DFT results

Task: estimate the DFT-r2SCAN result for LaAs [P63/mmc] (starting from the NiAs-type structure).
Answer: formation energy per atom -1.64 eV per atom
Experiment gives LaAs (NaCl structure, Fm-3m) a formation enthalpy of -73 kcal/mol.

Q: What does TPSS give for ZnSrPF [P4/nmm]?
A: The formation energy per atom is -1.92 eV per atom.

Task: estimate the PET-OMAD-S (machine-learned potential) result for TaNbAs2 [R-3m].
Answer: formation energy per atom -0.15 eV per atom

Task: estimate the LAK result for orthorhombic NiGe [Pnma] (remark: doubtful: it includes the strain energy of another functional's geometry).
Answer: formation energy per atom -0.13 eV per atom